{"compound": "interstitial H in amorphous In-Ga oxide (In:Ga = 2:1)", "system": "Fermi level at the conduction band minimum, against ½H2", "method": "HISS", "remark": "a learned potential made the glass; not checked against measurements; some of its traps are shallow in r2SCAN, and may ionise in a larger cell", "site-to-site standard deviation of the formation energy in charge state -1 [eV]": 0.46}
{"compound": "Si2Cl6/Si(110):H, with each top-layer Si bonded to a single H", "system": "not dissociated, surface concentration 0.80E14 cm-2", "method": "RPBE-D3//r2SCAN+rVV10", "remark": "not checked against measurements", "E_ad (negative values indicate attraction to the surface) [eV]": -0.37}
{"compound": "SiO2/4H-SiC structure with polar interfaces", "system": "Si atom (bonded to 4 C at 1.84 to 1.92 Å; bonded to the added C; 3.2 Å into the 4H-SiC from the interface at the Si face (0001) of 4H-SiC) at interstitial C (charge +1; spin moment 1 μB; 4.3 Å into the 4H-SiC from the interface at the Si face (0001) of 4H-SiC) in a stack", "method": "HSE06", "remark": "one small model of the interface", "IAO partial charge on Si in the ground state [e]": 1.11}
{"compound": "tungsten ad-atom on a free-standing single sheet of hexagonal BN", "method": "rev-vdW-DF2", "remark": "not checked against measurements", "binding energy of the free neutral atom to the sheet (positive if bound) [eV]": 0.36}
{"compound": "Cu", "space_group": "Fm-3m, cubic", "system": "interstitial Cl atom, in equilibrium with Cl2 at 1 bar, compound phases excluded", "method": "PBEsol on rescaled r2SCAN geometries", "remark": "not checked against measurements; the small cell strains the interstitial, raising its energy", "log10 of the chlorine solubility (atoms per host atom) at 100 °C": -60.2, "log10 of the chlorine solubility (atoms per host atom) at 400 °C": -35.4, "log10 of the chlorine solubility (atoms per host atom) at 800 °C": -23.9}
{"compound": "the gas-phase reaction Al(CH3CH(CH3)O)(CH3)2 + SiH3NHSiH3 → Al(CH3CH(CH3)O)(N(SiH3)2)(CH3) + CH4", "system": "second reactant: a molecular model of an imide bridge; surface modeled: silicon nitride", "method": "PW6B95-D3(BJ)//ωB97X-D3(BJ)", "remark": "not checked against measurements", "298 K activation enthalpy for the singlet channel measured from the separated-reactant asymptote [kJ/mol]": 13.6}
{"compound": "HfH2⁺ + H + 2e⁻ channel in electron ionization of gaseous HfH3", "method": "PBE0-D3(BJ)//ωB97X-D3(BJ)", "remark": "not checked against measurements", "thermodynamic energy threshold E_thr at 0 K [eV]": 10.14}
{"compound": "dissociation of adsorbed SiCl2 into adsorbed SiCl and Cl on Mo(110)", "method": "RPBE//rev-vdW-DF2", "remark": "not checked against measurements", "reaction energy E_rxn, non-interacting separate adsorbates [eV]": -1.46}
{"compound": "clean W(110) surface", "system": "reaction MoO2Cl2 → MoO2Cl* + Cl* at a full inhibitor layer of 3-hexyne (bound by hexyne → C6H9* + ½ H2; 3.4 per nm²), slab cell with a surface area of 1.48 nm²", "method": "rev-vdW-DF2//r2SCAN+rVV10", "remark": "not checked against measurements; the top may be a constrained point on the way into the layer", "E_TS relative to the separated reactants [eV]": 0.12}
{"compound": "NbRuP", "space_group": "Pnma", "system": "r2SCAN structure, axes b < a < c", "method": "PBEsol + Boltzmann transport with a constant mean free path", "remark": "the same calculation in r2SCAN missed its lab check; so anisotropic that a polycrystal's value can lie far from the mean", "ordinary low-field Hall coefficient R_H for B ∥ a at 295 K (negative for electrons) [×10⁻¹⁰ m³/C]": 10.1, "initial slope dρ_H/dB of the ordinary Hall resistivity for B ∥ b at 295 K (negative if electron-like) [×10⁻¹⁰ m³/C]": -6.38, "ordinary part of the weak-field Hall coefficient at 295 K for H//c (R_H < 0 if electron-like) [×10⁻¹⁰ m³/C]": -7.38, "direction-averaged ordinary low-field Hall coefficient R_H at 295 K (negative for electrons) [×10⁻¹⁰ m³/C]": -1.22}
{"compound": "ion-pair production in the gas phase (e + SiFBrI → SiBrI⁺ + F⁻ + e)", "method": "PBE0-D3(BJ)//ωB97X-D3(BJ)", "remark": "not checked against measurements", "thermodynamic energy threshold E_thr at 0 K [eV]": 10.26}
{"compound": "isolated TiO2(001) slab of 6 cation layers cleaved from bulk anatase (I41/amd)", "system": "(2×2) surface cell of 57 Å², 6 HF adsorbed per side", "method": "r2SCAN+rVV10", "remark": "not checked against measurements; some molecules are loosely bound and turn easily; sensitive to the arrangement of H; the k-mesh can miss a band edge", "electron affinity from the bulk CBM, averaged over both surfaces [eV]": 5.32}
{"compound": "SiON wet-etch step in which OH⁻ cleaves the Si-O bond of the model cluster Si(OSiH3)2(NH2)-OSiH3 in water", "system": "3 additional explicit water molecules, 1 M etchant, associative mechanism", "method": "ωB97M-V/C-PCM//B3LYP-D4", "remark": "this method missed its lab check; the change with temperature is unreliable", "common logarithm of the transition-state theory (TST) rate per bond per second in 1 molar etchant at 80 °C": 4.3}
{"compound": "non-crystalline HfO2 with 6.7 surface OH groups per square nanometer", "system": "reaction O-H* + HfCp(OMe)3 → O-Hf(C5H5)(OMe)2* + MeOH (HfCp(OMe)3 = (cyclopentadienyl)trimethoxohafnium) at a full inhibitor layer of bis(dimethylamino)dimethylsilane (bound by SiMe2(NMe2)2 + H* → SiC4H12N* + C2H7N; 1.7 per nm²), less one molecule per cell,, slab cell with a surface area of 1.19 nm²", "method": "rev-vdW-DF2//r2SCAN+rVV10", "remark": "not checked against measurements; one patch of a glass that a learned potential made", "E_TS relative to the separated reactants [eV]": -1.11, "activation barrier from the adsorbed state [eV]": 0.43, "transition-state energy difference between the inhibited and uninhibited surfaces (inhibited − uninhibited, each at its best site) [eV]": 0.38, "adsorbed-product state energy with respect to the isolated reactants [eV]": -1.15, "ΔE_rxn (separated reactants → separated products) [eV]": -1.12}
{"compound": "O/TiN(111) (1 ML in bulk-continuation N sites, 1/3 of the O present as OH)", "system": "C atom (in C4H8O; bonded to H, C and O, and to O of the surface) of reacted butanal (turned into C4H9O2 (with OH from the slab, on Ti)), adsorbate coverage of 1.08 per nm²", "method": "r2SCAN ΔSCF on r2SCAN+rVV10 geometries", "remark": "its lab check passed, but had no case like this; an idealized termination; other products may be lower", "C 1s core-level binding energy relative to E_F (calibrated against one experimental peak) [eV]": 287.59}
{"compound": "SiH2Cl2 adsorbed on Si-terminated MnP-type RhSi(011) (axes b < a < c)", "method": "rev-vdW-DF2", "remark": "this method missed its lab check; some starts fell apart, so it may be short-lived", "adsorption energy, with more negative values meaning stronger binding [eV]": -0.47, "formation energy E_f with respect to gaseous HCl, SiH4 and H2 [eV]": -2.06}